Computed values

Si-terminated C54-TiSi2(111) with one outermost-layer Si atom replaced by P, lattice parameters a < b < c
functional: r2SCAN+rVV10 on rescaled rev-vdW-DF2 geometries
remark: the same calculation in rev-vdW-DF2 missed its lab check on pure metals; the clean surface is partly reconstructed
substitution energy (P taken from gaseous PH3 minus 3/2 H2, Si returned to solid Si): -0.82 eV
segregation energy (from the like site 4.4 Å deep, negative if this site is favored): -0.32 eV

bare amorphous InGaZnO4, surface In atom (bonded to 3 O, and to Ru of the adsorbate; 0.7 Å below the adsorbate-free surface's top heavy atom) beside intact adsorbed RuCp2, coverage 0.86 per nm²
functional: HSE06 ΔSCF on r2SCAN+rVV10 geometries
remark: its lab check passed, but had no case like this; one small patch, and a learned potential made the glass; a bond of the surface opens
core-level In 3d5/2 binding-energy shift (relative to the substrate's own line): -0.42 eV

hydroxylated m-HfO2(-111) with terminal and bridging OH coverages of 2.3 and 2.3 nm⁻², C atom (bonded to 3 H and O; one of 3 alike) of intact adsorbed Si(nPr)(OMe)3, adsorbed at a surface density of 0.76 × 10¹⁴ per cm²
functional: PBEsol ΔSCF on r2SCAN+rVV10 geometries
remark: not checked against measurements
core-level C 1s binding-energy shift (relative to C bonded to 3 H and O in gaseous Si(nPr)(OMe)3): -0.85 eV

the bcc Mo(110) / about 10 Å of melt-quenched TiN / bcc Mo(110) junction, the lowest in energy of 3 small samples, listed from the bottom up, close-packed rows parallel
functional: LDA + Landauer transport
remark: the same calculation in r2SCAN missed its lab check on sharp joins of pure metals; a learned potential made the glass; the film has reacted with the leads; its magnetic state is unsure
specific resistance of one spin channel alone (spin up): 7.46 fΩ m²
specific resistance of one spin channel alone (spin down): 7.46 fΩ m²